Computed values

crystal & space group & case & method & remark & Q at fixed vacancy concentration [eV] \\
\hline
RuTi & Pm-3m & Ga migration by the vacancy mechanism, on Ti's site, paired with a vacancy of Ti & PBEsol on r2SCAN geometries & the same calculation in r2SCAN missed its lab check; an upper bound & 2.90 \\
WC & P-6m2 & Be migration by the vacancy mechanism, on W's site, paired with a vacancy of W & r2SCAN & this method missed its lab check; may not be converged with the cell's size & 2.28 \\